Compound  Space group  Functional  Theoretical direct gap E_g^dir [eV]
Os₃Sb₂S₄  P2₁/c  r2SCAN+rVV10  0.59